First-principles data

Crystal & Symmetry & System & Method & Remark & Result \\
\hline
CoIrRuW & #47 & -1.5% uniaxial strain along [100] & PBEsol & - & wavenumber of the lowest-lying optical phonon at the Brillouin zone centre (negative if imaginary) 99.07 cm-1 \\
niccolite (nickel monoarsenide) & - & -3% biaxial strain in the (0001) plane, other dimensions held & PBEsol & - & wavenumber of the lowest-lying optical phonon at the Brillouin zone centre (negative if imaginary) 153.7 cm-1 \\
Ga2PAs & P3m1 & - & GFN1-xTB (tight binding) & - & wavenumber of the lowest-lying optical phonon at the Brillouin zone centre (negative if imaginary) 59.23 cm-1 \\
Pb4HgSe5 & I4/mmm & - & GFN1-xTB (tight binding) & - & wavenumber of the lowest-lying optical phonon at the Brillouin zone centre (negative if imaginary) 19.19 cm-1 \\
SSe7Ti3W & #156 & - & GFN1-xTB (tight binding) & doubtful: it relaxed to a cell whose proportions differ from the given one's by over 8% & wavenumber of the lowest-lying optical phonon at the Brillouin zone centre (negative if imaginary) -28.82 cm-1 \\
gallium monoarsenide & #194 & - & PBE+D3(BJ) & - & wavenumber of the lowest-lying optical phonon at the Brillouin zone centre (negative if imaginary) 95.05 cm-1 \\
ordered Sc0.5Ga0.5N & #156 & on the lattice of ScInN2 & PBE & - & wavenumber of the lowest-lying optical phonon at the Brillouin zone centre (negative if imaginary) 145.0 cm-1; mean electronic dielectric constant ε_∞ 7.444 \\
InN3Sc2 & #139 & - & PBEsol & - & wavenumber of the lowest-lying optical phonon at the Brillouin zone centre (negative if imaginary) 133.2 cm-1 \\
CdMgSTe & R3m & +3% biaxial strain in the (10-10) plane, other dimensions held & PBE & - & wavenumber of the lowest-lying optical phonon at the Brillouin zone centre (negative if imaginary) 58.55 cm-1 \\
ordered Si0.5Ge0.5 & #166 & +2% uniaxial strain along [11-20] & PBEsol & - & wavenumber of the lowest-lying optical phonon at the Brillouin zone centre (negative if imaginary) 71.23 cm-1 \\
W2NbGe2Si4 & C2/m & - & PET-OMAD-S (machine-learned potential) & - & wavenumber of the lowest-lying optical phonon at the Brillouin zone centre (negative if imaginary) 148.5 cm-1 \\
ordered CaS0.5Se0.5 & #187 & - & PBE & - & wavenumber of the lowest-lying optical phonon at the Brillouin zone centre (negative if imaginary) 100.9 cm-1 \\
PbSiCTe & R3m & - & rVV10 & - & wavenumber of the lowest-lying optical phonon at the Brillouin zone centre (negative if imaginary) 52.93 cm-1 \\
Ge3Si & P3m1 & +6.75% shear strain between [0001] and [11-20] & PBEsol & - & wavenumber of the lowest-lying optical phonon at the Brillouin zone centre (negative if imaginary) 56.87 cm-1 \\
BiInSe2Te & #160 & - & SevenNet-l3i5+D3(BJ) (machine-learned potential) & - & wavenumber of the lowest-lying optical phonon at the Brillouin zone centre (negative if imaginary) 41.68 cm-1 \\
wurtzite mercury(II) sulfide & - & on the lattice of CdS & PBE & - & wavenumber of the lowest-lying optical phonon at the Brillouin zone centre (negative if imaginary) 21.55 cm-1 \\
S4TaW & - & two-dimensional (2D) nanosheet, +4.5% biaxial strain in its plane & r²SCAN & - & wavenumber of the lowest-lying optical phonon at the Brillouin zone centre (negative if imaginary) 110.2 cm-1 \\
ordered Ge0.75Sn0.25 & #186 & - & PET-OMat-S (machine-learned potential) & - & wavenumber of the lowest-lying optical phonon at the Brillouin zone centre (negative if imaginary) 33.75 cm-1 \\
GeMg2O4Zn & #160 & - & SevenNet-l3i5 (machine-learned potential) & - & wavenumber of the lowest-lying optical phonon at the Brillouin zone centre (negative if imaginary) -98.28 cm-1 \\
AlO6TiY2 & #123 & - & MACE-MPA-0 (machine-learned potential) & - & wavenumber of the lowest-lying optical phonon at the Brillouin zone centre (negative if imaginary) -108.9 cm-1 \\
O6PbRu2Sr & #38 & - & MACE-MPA-0 (machine-learned potential) & - & wavenumber of the lowest-lying optical phonon at the Brillouin zone centre (negative if imaginary) 45.56 cm-1 \\
low cristobalite (silicon(IV) oxide) & - & -2% uniaxial strain along [001] & SevenNet-l3i5 (machine-learned potential) & - & wavenumber of the lowest-lying optical phonon at the Brillouin zone centre (negative if imaginary) 42.20 cm-1 \\
CdZnSeTe & R3m & - & PBE & - & wavenumber of the lowest-lying optical phonon at the Brillouin zone centre (negative if imaginary) 35.48 cm-1 \\
CSi3 & #156 & +1% uniaxial strain along [0001], other dimensions held & GFN1-xTB (tight binding) & - & wavenumber of the lowest-lying optical phonon at the Brillouin zone centre (negative if imaginary) 131.5 cm-1 \\
La2BiAl3O9 & Cmmm & - & PBE & - & wavenumber of the lowest-lying optical phonon at the Brillouin zone centre (negative if imaginary) -95.46 cm-1 \\
ordered Mg0.25Cd0.5Zn0.25O & #6 & - & PBEsol & - & wavenumber of the lowest-lying optical phonon at the Brillouin zone centre (negative if imaginary) 66.73 cm-1 \\
diindium trisulfide & #166 & +1.5% biaxial strain in the (0001) plane, other dimensions held & r2SCAN+rVV10 & - & wavenumber of the lowest-lying optical phonon at the Brillouin zone centre (negative if imaginary) -96.56 cm-1 \\
trigonal tellurium & #152 & +2.25% uniaxial strain along [1-100], other dimensions held & PET-OMAD-S (machine-learned potential) & - & wavenumber of the lowest-lying optical phonon at the Brillouin zone centre (negative if imaginary) 70.93 cm-1 \\
Al2As2CoFe & #166 & - & MACE-MPA-0 (machine-learned potential) & - & wavenumber of the lowest-lying optical phonon at the Brillouin zone centre (negative if imaginary) 102.2 cm-1 \\
InLaN6Sc4 & #12 & - & PET-OMAD-S (machine-learned potential) & - & wavenumber of the lowest-lying optical phonon at the Brillouin zone centre (negative if imaginary) 77.84 cm-1 \\
RuSi2 & #225 & - & PBE & - & wavenumber of the lowest-lying optical phonon at the Brillouin zone centre (negative if imaginary) 247.7 cm-1 \\
CoNiPtRu & #47 & - & PBE & - & wavenumber of the lowest-lying optical phonon at the Brillouin zone centre (negative if imaginary) 122.6 cm-1 \\